At the PBEsol with a finer k-mesh on r2SCAN+rVV10 geometries level, a short-circuited Mo(110)/wurtzite Al₀.₆₇Sc₀.₃₃N(0001)/Mo(110) capacitor (8 cation planes thick, ordered alloy with zigzag chains of the rarer cation, bcc Mo strained to fit the film, abrupt single-domain model, with 1/3 N removed and 1/3 O added for each outermost cation at its top interface) (remark: not checked against measurements) shows an energy difference between the polarities (polarized up minus down) of -0.27 J/m².
At the r2SCAN level, interstitial Cr in a-SiCN:H with 39 at.% H (total charge +2, E_F halfway between the band edges, sample mean over cells with the metal at each cell's lowest-energy site) (remark: not checked against measurements; the glass is a bond-switching model; the glass settled further in some cells) shows a solution energy (against bulk Cr) of 3.31 eV and a solution energy (against a free Cr atom) of -0.18 eV.
At the r2SCAN on HSE06 geometries level, F on O's site next to P on Si's site in HfSiO4 in I41/amd (charge +1, spin 1/2, about Cs symmetry, nucleus: Hf with 7 O at 2.09 to 2.26 Å and 1 F at 2.22 Å, 3.52 Å from the atom with the most spin) (remark: this charge is never the stable one; the isotropic part lacks core polarization) shows an isotropic ¹⁷⁷Hf hyperfine coupling a of 16.1 MHz and an axial ¹⁷⁷Hf hyperfine coupling b (A∥ = a + 2b) of 1.56 MHz.
At the rev-vdW-DF2 level, Ti4 cluster adsorbed on clean AlN(10-10) (lowest total energy among the structures sampled, no cluster-surface reaction) (remark: the same calculation in r2SCAN+rVV10 missed its lab check; the intact adatom is only metastable; the flat form isn't level) shows a binding energy per atom against isolated adatoms (positive if bound) of 0.51 eV and an energy to detach one atom as an isolated adatom of 0.74 eV.
At the DD-PBE0 on HSE06 geometries level, an Al substitutional on Zr adjacent to a La substitutional on Zr (Al_Zr–La_Zr) in monoclinic zirconium dioxide in P2₁/c (charge -1, spin 1/2, about C1 symmetry, nucleus: La with 7 O at 2.24 to 2.52 Å, part of the defect, 2.5 Å from the atom with the most spin) (remark: this charge is never the stable one; the isotropic part lacks core polarization) shows an isotropic ¹³⁹La hyperfine coupling a of 78.4 MHz and an axial ¹³⁹La hyperfine coupling b (A∥ = a + 2b) of 19.6 MHz.
According to HISS, an interstitial H defect in the near-interface region of a HfO₂/SiO₂/Si₀.₇₅Ge₀.₂₅(001) stack with the Si₀.₇₅Ge₀.₂₅ strained to match Si (1.4 Å into the amorphous SiO2 from interface 4, the lower (001) face of Si0.75Ge0.25 against SiO2, bonded to 1 Si at charge +1, bonded to 1 Si at charge -1) (remark: one site in one model; shallow levels aren't counted; its rebonding leaves an atom further out short of a bond) has a stable charge with the Fermi level at the VBM of Si0.75Ge0.25 of 1 e and a stable charge with the Fermi level at the CBM of Si0.75Ge0.25 of -1 e.
At the r2SCAN with HSE06 band edges level, a vanadium substitutional on B in Al₇BN₈ in Cm (ordered structure, atoms exchanged with the bulk elements) (remark: not checked against measurements) shows a formation energy with Fermi level in mid gap of -1.02 eV and a most stable charge with Fermi level in mid gap of 0.00 e.
According to HSE06 ΔSCF on r2SCAN+rVV10 geometries, a Cl atom (in ClP; bonded to P) of the adsorbed product of the step O-H* + O-PCl2* → (O)2PCl* + HCl (earlier: PCl3 binds at O-H and loses Cl as HCl) on amorphous SiO₂ surface with OH at an areal density of 4.1 nm⁻² (adsorption density 0.69 nm⁻²) (remark: not checked against measurements; one small patch, and a learned potential made the glass; the surface is metastable, as it has a lower form; the product may have lower forms) has a core-level Cl 2p3/2 binding-energy shift (relative to Cl bonded to P in gaseous PCl3) of -1.02 eV.
According to r2SCAN, a Ga atom (bonded to 5 O; to 4 O without the defect; 3.96 Å from the defect) at interstitial H (charge -1; as H on metal; nearest metals Ga at 1.6 Å, Zn at 2.4 Å, Ga at 2.8 Å, Zn at 2.9 Å and Ga at 3.0 Å) in a-InGaZnO (In:Ga:Zn = 1:4:1) (remark: such values missed their lab check; a learned potential made the glass; usually not the lowest form at this charge) has a quadrupole coupling C_Q of ⁷¹Ga of -12.0 MHz and a field-gradient asymmetry η of 0.41.
At the HSE06 on r2SCAN geometries level, an O atom (bonded to 3 Ga; 3.85 Å from the defect) at interstitial H (charge -1; as a hydroxyl; nearest metals Ga at 2.3 Å, Ga at 2.6 Å, Ga at 2.7 Å, Zn at 3.0 Å and Ga at 3.2 Å) in amorphous Ga-Zn oxide (Ga:Zn = 5:1) (remark: such values missed their lab check; a learned potential made the glass; metals trap two of the electrons; includes a lasting rearrangement of the glass) shows a quadrupole coupling C_Q of ¹⁷O of 5.42 MHz.
At the rev-vdW-DF2 level, SiCl/Si-terminated Mo₃Si(110) with an Cl precoverage of 4.4 nm⁻² (periodic surface cell of 1.35 square nanometres) shows a shortest bond from adsorbate Si to surface Si of 2.48 Å, a shortest bond from adsorbate Si to surface Mo of 2.50 Å and a Si-Cl bond length within the adsorbate of 2.06 Å.
At the PBEsol level, Al diffusion along the Σ3 (110) twist grain boundary in bcc Mo (remark: the same calculation in r2SCAN missed its lab check) shows an energy of the substitutional Al above the most stable state of Al there of 0.00 eV and an energy of the pair of substitutional Al and a vacancy on Mo sites above the most stable state of Al there of 2.40 eV.
At the HSE06 (relaxed in HSE06) level, an O vacancy holding one H in amorphous In-Ga-Sn oxide (In:Ga:Sn = 1:1:1) (mean over sites) (remark: a learned potential made the glass; not checked against measurements; the RPA puts such levels lower in energy; some of its traps are shallow in r2SCAN, and may ionise in a larger cell; at some sites another trap is over 1 eV lower) shows a transition level below conduction band (+1/-1) of -0.68 eV and a transition level below conduction band (+1/-1, after any downhill hop at each charge) of -0.82 eV.
According to HSE06, a Si substitutional on P (Si_P) in InAlP₂ in P-4m2 (remark: a charge may not be stable; not checked against measurements) has a highest stable charge of 1 e.
According to r2SCAN, a Ga atom (bonded to 4 O; to 5 O without the defect; 2.22 Å from the defect) at an O vacancy holding one H (charge +1; as H on metal; the missing O was bonded to 3 Ga; nearest metals Ga at 1.9 Å, Ga at 2.2 Å, Ga at 2.2 Å, Ga at 3.2 Å and Ga at 3.4 Å) in amorphous Ga₂O₃ (remark: such values missed their lab check; a learned potential made the glass) has a quadrupole coupling C_Q of ⁷¹Ga of 52.2 MHz and a field-gradient asymmetry η of 0.11.
At the optB86b-vdW on r2SCAN geometries level, Rh diffusion via vacancies in Ni₂Al₃ in P-3m1 (substitutional on the Ni site, paired with a Ni vacancy, chemical potentials limited by the elemental phases or spontaneous vacancy formation, competing compounds neglected) (remark: the same calculation in r2SCAN missed its lab check; diffusion in real samples may be far faster) shows an activation energy of diffusion with equilibrium vacancies (Ni-rich) of 4.52 eV and an activation energy of diffusion with equilibrium vacancies (Al-rich) of 2.98 eV.